DFT-HSE06 predicts that a Zn-on-B substitution in cubic BN (charge +1, spin 1, about C3v symmetry, nucleus: B with 4 N at 1.56 to 1.57 Å, 2.8 Å from the atom with the most spin, mean of 3 alike) (remark: in a test radical the isotropic part was over 25% off the all-electron value) has a smallest-magnitude ¹¹B A-tensor principal component of -1.48 MHz, an intermediate-magnitude principal value of the ¹¹B hyperfine tensor of -2.11 MHz, a ¹¹B hyperfine tensor eigenvalue of largest magnitude of -2.40 MHz and a part of the ¹¹B hyperfine constant a_iso due to core-electron spin polarization of 0.18 MHz.
DFT-HSE06 gives a substitutional B atom neighboring a substitutional B atom (BC–BC) in C in Fd-3m, cubic (charge -1, spin 1/2, about D3d symmetry, nucleus: B with 3 C at 1.56 Å and 1 B at 1.77 Å, part of the defect and with the most spin, mean of 2 alike) (remark: in a test radical the isotropic part was over 25% off the all-electron value) a smallest-magnitude ¹¹B A-tensor principal component of 1.24 MHz, an intermediate-magnitude principal value of the ¹¹B hyperfine tensor of 1.24 MHz, a ¹¹B hyperfine tensor eigenvalue of largest magnitude of 90.7 MHz and a part of the ¹¹B hyperfine constant a_iso due to core-electron spin polarization of -37.0 MHz.